Crystal; Symmetry; Case; Method; Remark; Result
SnSi2Ge3N8; Pm, No. 6; -; DFT (PBEsol); -; "isotropic aggregate VP 7.558 km s⁻¹; S-wave velocity of the polycrystalline material 3.811 km s⁻¹; Debye temperature from elastic wave velocities 550.1 K; orientationally averaged effective hole mass (harmonic average) 1.422 m₀"
MgCd3S3Se; P3m1, No. 156; 3 GPa; HSE03; -; calculated VBM–CBM gap 1.91 eV
Ti2RhAl5; Cmmm, No. 65; -; r2SCAN meta-GGA; -; "mass per unit volume 4.601 g cm⁻³; mean nearest-neighbor separation 2.685 Å; unit-cell edge length a 7.711 Å; b 7.981 Å; lattice constant c 3.913 Å; average Rh-site bond length (12 nearest neighbors) 2.765 Å"
Pt2Mo-type MoNi2; -; -; DFT (PBEsol); -; "DOS near EF (about ±0.2 eV) 0.719 states/eV per atom; ⟨vF⟩ 3.822 10⁵ m/s"
MnGe4; Im-3m, No. 229; -; HSE06 hybrid DFT; -; heat of formation 0.31 eV atom⁻¹
CaHfNb2B8; Immm, No. 71; -; HSEsol; -; calculated VBM–CBM gap 0.00 eV
HfNb2VN4; P3m1, No. 156; -; DFT (PBEsol); -; bulk modulus K 318 GPa
FeNi3Al4; P4/mmm, No. 123; -; DFT (PBEsol); without LO-TO splitting; ω_max(Γ) 371 1/cm